Computed values

compound, symmetry, theory, bulk modulus [GPa]
Hf2TiAl3, P6_3/mmc, MACE-MPA-0 (machine-learned potential), 132
In6Bi2SbSe3, C2/m, PBEsol, 56
Al3BP4, Cm, PBEsol, 97
SrThCl6, R-3, PBEsol, 9
La3AlO, Cmcm, SevenNet-l3i5 (machine-learned potential), 66
Sc3Ru2Ga, P4/mmm, PET-OMAD-S (machine-learned potential), 117
Sc2Cu2Bi, P4/mbm, MACE-MPA-0 (machine-learned potential), 75
Al4NP3, Cm, GFN1-xTB (tight binding), 73
Cd4SnGe3As8, I-4m2, PET-OMAD-S (machine-learned potential), 57
BaSrPdGa, R3m, MACE-MPA-0 (machine-learned potential), 16
Ga3AlN2P2, R3m, PET-OMat-S (machine-learned potential), 99
CuAgHgSiS4, I-4, r²SCAN, 72
Sc5Ga2N7, C2/m, PBEsol, 210
Y5SbBi4, Immm, PBEsol, 61
InGaB4As6, Cm, PET-OMat-S (machine-learned potential), 92
TaNi6Cu5, P2/m, SevenNet-l3i5 (machine-learned potential), 180